DFT results

We ran DFT-r2SCAN on Zr2GeWN6 (#146) and found that its formation energy is -0.87 eV per atom.
When bismuth bromide (#12) is calculated with HSE06+D3, the net magnetic moment is 0.00 μB per atom.
When HfZnAl2 (P4/mmm) is calculated with DFT-r2SCAN, the volume is 16.3 Å³ per atom.
When the beryllium palladium sulfide BePdS2 (#115) is calculated with DFT-HSE06, the computed least direct gap is 2.00 eV.